Q: What does LAK + Landauer transport give for Ta at the hcp Ru Σ7(0001) twist boundary (taking the place of ruthenium atoms, 2.26 solute atoms per square nanometre) (remark: the same calculation in r2SCAN missed its lab check on pure metals' clean boundaries; the solute changed the boundary's structure; may not be converged)?
A: The RA_doped − RA_clean is 0.086 fΩ m², the resistance–area product (RA) is 0.719 fΩ m², the average probability of electron reflection is 54.9 % and the G/A (Landauer) is 0.7639 ×10¹⁵ S/m².